Calculated properties

Formula & Case & Theory & Remark & Result \\
\hline
clean In$_{0.5}$Ga$_{0.5}$As(110) surface & etch step CHF3(g) → CHF2 (on 1 As) + F (on 1 Ga) (CHF3 breaking its C-F bond), cell area 1.46 nm² & rev-vdW-DF2//r2SCAN+rVV10 & not checked against measurements; the alloy is an ordered stand-in & binding energy of the reactant to the surface (negative if bound) -0.23 eV; E$_{rxn}$ (product minus isolated reactants) -0.65 eV \\
a-InGaZnO (In:Ga:Zn = 1:2:1) & O atom (bonded to 3 In and 1 Ga; 3.99 Å from the defect) at an O vacancy holding two H (charge 0; as two H on metals; the missing O was bonded to 1 In, 1 Ga and 1 Zn; nearest metals Zn at 1.8 Å, Ga at 2.1 Å, In at 2.6 Å, Ga at 3.1 Å and Ga at 3.2 Å) & r2SCAN meta-GGA & not checked against measurements; a learned potential made the glass; with the core hole its sign may differ & O 1s binding energy shift in the initial-state approximation, relative to the O mean in the pristine film 0.02 eV; O 1s binding energy shift in the initial-state approximation, relative to the same atom without the defect 0.02 eV \\